Simulation summary

monoclinic gallium oxide, S–Fe defect pair (S_{O}–Fe_{Ga}), charge +2, spin 5/2, on the O site with 3 Ga at a mean 1.91 Å and the Ga site with 6 O at a mean 2.00 Å, about C1 symmetry, nucleus: S with 1 O at 1.67 Å, 2 Ga at 2.25 to 2.37 Å and 1 Fe at 2.63 Å, part of the defect, 2.63 Å from the atom with the most spin
functional: HSE06
remark: the isotropic part lacks core polarization
principal ³³S hyperfine value (smallest in size): 10.8 MHz
principal ³³S hyperfine value (middle in size): 11.6 MHz
principal ³³S hyperfine value (largest in size): 15.4 MHz

aluminum nitride, S–Mg defect pair (S_{N}–Mg_{Al}), charge +1, spin 1/2, about Cs symmetry, nucleus: S with 3 Al at 2.19 to 2.22 Å and 1 Mg at 2.35 Å, part of the defect, 3.16 Å from the atom with the most spin
functional: HSE06
remark: the isotropic part lacks core polarization
principal ³³S hyperfine value (smallest in size): 3.24 MHz
principal ³³S hyperfine value (middle in size): 3.36 MHz
principal ³³S hyperfine value (largest in size): 22.0 MHz

c-boron nitride, S–C defect pair (S_{N}–C_{B}), charge +1, spin 1/2, about C3v symmetry, nucleus: S with 3 B at 1.77 Å and 1 C at 1.99 Å, part of the defect, 1.99 Å from the atom with the most spin
functional: HSE06
remark: the isotropic part lacks core polarization
principal ³³S hyperfine value (smallest in size): 141 MHz
principal ³³S hyperfine value (middle in size): 141 MHz
principal ³³S hyperfine value (largest in size): 190 MHz